DFT results

Ti5Al (space group Cmmm) was studied in r2SCAN, where its unit-cell parameter a equals 4.069 Å, its b equals 12.27 Å, its c equals 4.053 Å, its mass density equals 4.374 g/cm^3, its average nearest-neighbor distance equals 2.869 Å and its shortest bond length from Ti to its first coordination sphere equals 2.866 Å.